With r2SCAN molecular dynamics, we obtain for the recoil ejection of H from the surface of H-terminated Si(110) (one H per surface Si atom) (single trajectory, 3.763 eV given to the H on top of the slab (1 H-Si bond to the surface), directed 25° off the outward normal along a random unobstructed azimuth, 1.25 nm² lateral cell, 0 K) a greatest force pulling the H back of 2.69 eV/Å, a rise of the H at the greatest force of 0.64 Å, an angle of its flight from the normal (as the H comes clear) of 81 degrees, a kinetic energy of its lateral motion (as the H comes clear) of 0.19 eV, a kinetic energy of the slab (as the H comes clear) of 0.04 eV and a largest displacement in the slab (as the H comes clear) of 0.11 Å.